Crystal  Symmetry  Method  Remark  Result
monoclinic C<sub>2</sub>Sc<sub>2</sub>W  C2/c, monoclinic  r²SCAN  -  electron-phonon coupling constant λ 0.343; mean free path of electrons at 300 K 6.216 nm
cubic Laves phase HfNi<sub>2</sub>  -  r²SCAN  doubtful  electron-phonon coupling constant λ 0.544